Calculated properties

| Formula | Space group | Case | Theory | Remark | Result |
|---|---|---|---|---|---|
| rhombohedral TaRe3S4Te4 | R3m, #160 | Sb at the Ta position (Sb_Ta), substitution level 1/4 | r²SCAN+SOC | - | DOS near E_F (about ±0.4 eV) 0.383 states/eV per atom |
| tetragonal Y2TaPt9 | P4/mmm, #123 | neutral Ta antisite on the Pt site (Ta_Pt) (site 4 of 4), 24-atom supercell | SCAN+rVV10 | - | DOS near E_F (about ±0.4 eV) 0.441 states/eV per atom |
| orthorhombic LaAl | Cmcm, #63 | - | r2SCAN | - | DOS near E_F (about ±0.4 eV) 0.600 states/eV per atom; G_VRH 35.62 GPa; Young's modulus E in the Hill approximation 87.70 GPa; isotropic Poisson ratio (VRH) 0.231; longitudinal sound speed in the polycrystalline material 4.432 km/s; transverse sound velocity v_t of the polycrystalline aggregate 2.621 km/s |
| trigonal Zr3TiVGe3 | P-31m, #162 | - | r2SCAN | - | DOS near E_F (about ±0.4 eV) 0.537 states/eV per atom |
| hexagonal Ti4InSnC2 | P-6m2, #187 | neutral Ti monovacancy (V_Ti) (site 1 of 2), 32-atom supercell | r2SCAN | - | DOS near E_F (about ±0.4 eV) 0.387 states/eV per atom |
| Ba6GaSb2 | P31m | neutral Ga interstitial, 27-atom cell | r2SCAN | - | DOS near E_F (about ±0.4 eV) 0.648 states/eV per atom |
| hexagonal HfRh6SiP3 | P-6, #174 | C at the P position (C_P), x_C = 16.7% | TASK | - | DOS near E_F (about ±0.4 eV) 0.395 states/eV per atom |
| monoclinic ordered Sn0.25Ge0.75 | Cm, #8 | Si at the Ge position (Si_Ge) (site 4 of 12), substitution level 1/36 | HSE06 | - | DOS near E_F (about ±0.4 eV) 0.035 states/eV per atom |
| tetragonal La2YRh4Sb3 | P-4m2, #115 | neutral interstitial O (O_i), 30-atom supercell | HSE06 | - | DOS near E_F (about ±0.4 eV) 0.477 states/eV per atom |
| orthorhombic SiS | Cmc2_1, #36 | - | PBEsol+D3(BJ) | - | DOS near E_F (about ±0.4 eV) 0.052 states/eV per atom |
| orthorhombic Na2CoS2 | Ibam, #72 | Sb at the S position (Sb_S), substitution level 1/12 | SCAN+rVV10 | - | DOS near E_F (about ±0.4 eV) 0.241 states/eV per atom; spin polarization P close to the Fermi level -12.95 %; net spin magnetisation per cell 16.99 μ_B; largest local spin magnetic moment μ_spin 2.304 μ_B |
| tetragonal Mg2Au9Zn | P4/mmm, #123 | - | WC | doubtful | DOS near E_F (about ±0.4 eV) 0.295 states/eV per atom |